First-principles data

We ran DFT (r2SCAN) on YHfZr2P4 [P2/m] and found that its colour CIELAB (L*) is 65, its colour CIELAB (a*) is 2, its colour CIELAB (b*) is -3 and its colour CIELAB (C*) is 4.